crystal, symmetry, case, theory, calculated highest occupied to lowest unoccupied eigenvalue gap [eV]
KCdSb, P4/nmm, "neutral Sb-on-Cd antisite, 24-atom cell", LDA, 0.000